Formula & Symmetry & System & Method & Remark & Result \\
\hline
KH3Cu2P2O8F2 & C2/m & neutral O vacancy (site 2 of 3), 36-atom cell & r2SCAN+D3(BJ) & - & total magnetic moment per cell 4 μ_B; highest spin moment of any atom 0.732 μ_B \\
Fr$_2$Ni$_3$S$_4$ & Fmmm & - & r²SCAN & - & V/N 25.8 A^3/atom \\
Mn2NiAl3 & P4/mmm & (110) surface, 7.8 Å film & WC & doubtful: it includes the strain energy of another functional's geometry & E$_{surf}$ 2.16 J m-2 \\
BaCuSi & P2$_1$3 & (001) surface, thickness t = 13.1 Å & HISS & - & work function φ 2.94 eV \\